Calculated properties

When Rb$_3$Au$_3$Sb$_2$ (space group R$\bar{3}$m, rhombohedral) is calculated with r²SCAN+rVV10, the theoretical Kane energy E$_P$ of the lowest direct interband transition is 0.38 eV and the theoretical energy of the absorption threshold above the fundamental gap is 0.33 eV.
We ran r2SCAN on TaI$_2$Cl$_2$ (space group Immm, orthorhombic) and found that its theoretical Kane energy E$_P$ of the lowest direct interband transition is 0.04 eV and its theoretical energy of the absorption threshold above the fundamental gap is 0.62 eV.
When Sn$_3$BrF$_5$ (space group P2$_1$/c, monoclinic) is calculated with r2SCAN, the theoretical Kane energy E$_P$ of the lowest direct interband transition is 1.55 eV.
When HfZrO$_2$Se$_2$ (space group R3, rhombohedral) (gap: G0W0, wavelength: 589, thickness: 500) is calculated with r2SCAN, the theoretical Kane energy E$_P$ of the lowest direct interband transition is 0.02 eV.
We ran r²SCAN+rVV10 on ZrSn$_2$SeS$_5$ (space group P3m1, trigonal) (gap: HSE06, wavelength: 589, thickness: 500) and found that its theoretical Kane energy E$_P$ of the lowest direct interband transition is 2.69 eV.
When rubidium tin iodide (space group R3c, rhombohedral) is calculated with r²SCAN+rVV10, the theoretical Kane energy E$_P$ of the lowest direct interband transition is 5.93 eV.
We ran r2SCAN on Ta$_2$Ni$_3$Se$_8$ (space group Pbam, orthorhombic) and found that its theoretical Kane energy E$_P$ of the lowest direct interband transition is 0.00 eV.
When enargite-type copper selenophosphate is calculated with r²SCAN+rVV10, the theoretical Kane energy E$_P$ of the lowest direct interband transition is 1.36 eV.
We ran r²SCAN+rVV10 on indium oxybromide (space group Pmmn, orthorhombic) and found that its theoretical Kane energy E$_P$ of the lowest direct interband transition is 2.37 eV.
When Rb$_2$CuTaS$_4$ (space group Fddd, orthorhombic) is calculated with r2SCAN, the theoretical Kane energy E$_P$ of the lowest direct interband transition is 0.46 eV.
We ran r²SCAN+rVV10 on WOSCl (space group C2, monoclinic) (gap: HSE06, wavelength: 589, thickness: 500) and found that its theoretical Kane energy E$_P$ of the lowest direct interband transition is 0.00 eV.
When carbon nitride (space group P$\bar{6}$m2, hexagonal) is calculated with r²SCAN+rVV10, the theoretical Kane energy E$_P$ of the lowest direct interband transition is 0.03 eV.
When Rb6Zn2O5 (space group C2/m) is calculated with r²SCAN+rVV10, the theoretical Kane energy E$_P$ of the lowest direct interband transition is 0.94 eV.
We ran r²SCAN+rVV10 on monoclinic gallium(III) oxide and found that its theoretical Kane energy E$_P$ of the lowest direct interband transition is 2.48 eV.
We ran r²SCAN+rVV10 on WSi$_2$P$_4$ (space group P6$_3$/mmc, hexagonal) and found that its theoretical Kane energy E$_P$ of the lowest direct interband transition is 2.02 eV.
When NbBr4 (space group C2/m) is calculated with r²SCAN+D4, the theoretical Kane energy E$_P$ of the lowest direct interband transition is 0.02 eV.
When BaHgOTe (space group Cmc2$_1$, orthorhombic) is calculated with r2SCAN, the theoretical Kane energy E$_P$ of the lowest direct interband transition is 3.27 eV and the theoretical energy of the absorption threshold above the fundamental gap is 0.10 eV.
We ran r2SCAN on NaLi$_2$LaAs$_2$ (space group P$\bar{3}$m1, trigonal) and found that its theoretical Kane energy E$_P$ of the lowest direct interband transition is 1.54 eV.
When indium monosulfide (space group P6$_3$/mmc, hexagonal) is calculated with r2SCAN, the theoretical Kane energy E$_P$ of the lowest direct interband transition is 2.43 eV and the theoretical energy of the absorption threshold above the fundamental gap is 0.15 eV.
When Rb$_4$ZnO$_3$ (space group P$\bar{1}$, triclinic) is calculated with r²SCAN+rVV10, the theoretical Kane energy E$_P$ of the lowest direct interband transition is 0.47 eV.
When Rb$_4$BeP$_2$ (space group R$\bar{3}$m, rhombohedral) is calculated with r²SCAN+rVV10, the theoretical Kane energy E$_P$ of the lowest direct interband transition is 0.00 eV.
When Li$_4$CdP$_2$ (space group R3m, rhombohedral) is calculated with r²SCAN+rVV10, the theoretical Kane energy E$_P$ of the lowest direct interband transition is 2.43 eV and the theoretical energy of the absorption threshold above the fundamental gap is 0.14 eV.
When NbSe$_2$Br$_2$ (space group C2/m, monoclinic) is calculated with r²SCAN+rVV10, the theoretical Kane energy E$_P$ of the lowest direct interband transition is 0.05 eV.
We ran r2SCAN on BaHgSe$_2$ (space group Cmc2$_1$, orthorhombic) and found that its theoretical Kane energy E$_P$ of the lowest direct interband transition is 1.83 eV and its theoretical energy of the absorption threshold above the fundamental gap is 0.03 eV.
We ran r²SCAN+rVV10 on HgGaBSe$_4$ (space group I$\bar{4}$, tetragonal) (gap: G0W0, wavelength: 589, thickness: 500) and found that its theoretical Kane energy E$_P$ of the lowest direct interband transition is 7.13 eV.
We ran r2SCAN on columbite-type ZrTi$_2$O$_6$ and found that its theoretical Kane energy E$_P$ of the lowest direct interband transition is 0.06 eV.
When calcium nitride bromide (space group R$\bar{3}$m, rhombohedral) is calculated with r2SCAN, the theoretical Kane energy E$_P$ of the lowest direct interband transition is 0.46 eV.
We ran r²SCAN+rVV10 on ZrBrCl (space group R3m, rhombohedral) and found that its theoretical Kane energy E$_P$ of the lowest direct interband transition is 1.53 eV.
When Ba$_2$HgAs$_2$ (space group Cmc2$_1$, orthorhombic) is calculated with r²SCAN+rVV10, the theoretical Kane energy E$_P$ of the lowest direct interband transition is 0.60 eV.
When Na$_4$Si$_5$O$_{12}$ (space group Ima2, orthorhombic) (gap: HSE06, wavelength: 250, thickness: 500) is calculated with r²SCAN+rVV10, the theoretical Kane energy E$_P$ of the lowest direct interband transition is 0.14 eV.
We ran r²SCAN+rVV10 on ZnSiAsP (space group I2$_1$2$_1$2$_1$, orthorhombic) and found that its theoretical Kane energy E$_P$ of the lowest direct interband transition is 0.02 eV.
We ran r²SCAN+rVV10 on CaCdPCl (space group P-3m1) and found that its theoretical Kane energy E$_P$ of the lowest direct interband transition is 0.00 eV.